Simulation summary

H-covered Si(001)-2×1 with rebonded SB steps, reaction PH3(g) + H* → PH2* + H2(g) (exchange with a surface group; the two bonds swap partners) at a surface Si atom that is rebonded to a step, 4.73 nm² cell; r2SCAN+rVV10; transition-state interatomic distance of the P–Si bond made in the reaction: 2.33 Å; R(H-H) in the transition-state geometry, new bond: 1.25 Å; d(P–H) at the TS (bond cleaved): 1.54 Å; d(Si–H) at the TS (bond cleaved): 1.79 Å; lower bound on ν_imag at the transition state: 1373 cm^-1
clean Si(001) 2×1, reaction PH3(g) → PH2* + H* (dissociative adsorption; PH2 goes to the Si atom and H to the As atom) at the two atoms of one dimer (bare Si and bare As), 2.36 nm² cell; r2SCAN+rVV10; transition-state interatomic distance of the P–Si bond made in the reaction: 2.28 Å; transition-state interatomic distance of the H–As bond made in the reaction: 1.92 Å; d(P–H) at the TS (bond cleaved): 1.65 Å; lower bound on ν_imag at the transition state: 900 cm^-1